Simulation summary

Task: estimate the DD-PBE0 on HSE06 geometries result for a vacancy of O next to a vacancy of O in alpha-quartz SiO2 (space group P3221) (charge +1, spin 1/2, about C1 symmetry, nucleus: O with 2 Si at 1.61 to 1.62 Å, 3.41 Å from the atom with the most spin) (remark: this charge is never the stable one).
Answer: isotropic part of the ¹⁷O hyperfine tensor -11.4 MHz, ¹⁷O anisotropic hfi parameter (A∥ − a)/2 -1.44 MHz, electric quadrupole interaction constant eQV_zz/h of O-17 -5.51 MHz and ∫(ρ↑ − ρ↓) dV over the atom's Voronoi cell 0.007 electrons

Task: estimate the hybrid DFT (HSE06) result for interstitial Co in monoclinic HfO2 (space group P21/c) (charge +1, spin 1, about Ci symmetry, nucleus: O with 4 Hf at 2.16 to 2.26 Å, 3.1 Å from the atom with the most spin, mean of 2 alike).
Answer: isotropic part of the ¹⁷O hyperfine tensor 0.59 MHz, ¹⁷O anisotropic hfi parameter (A∥ − a)/2 -0.28 MHz, electric quadrupole interaction constant eQV_zz/h of O-17 -0.59 MHz, asymmetry of the EFG tensor 0.78, ∫(ρ↑ − ρ↓) dV over the atom's Voronoi cell -0.003 electrons and p contribution to the site's PAW-sphere spin magnetisation -0.001 electrons

Q: What does DD-PBE0 on HSE06 geometries give for an Al vacancy (V_{Al}) in theta-aluminium oxide (charge -2, spin 1/2, on the Al site with 4 O at a mean 1.77 Å, about Cs symmetry, nucleus: O with 4 Al at 1.80 to 2.07 Å, 2.62 Å from the atom with the most spin, mean of 2 alike)?
A: The isotropic part of the ¹⁷O hyperfine tensor is -7.64 MHz, the ¹⁷O anisotropic hfi parameter (A∥ − a)/2 is -5.27 MHz, the electric quadrupole interaction constant eQV_zz/h of O-17 is -0.96 MHz and the ∫(ρ↑ − ρ↓) dV over the atom's Voronoi cell is 0.027 electrons.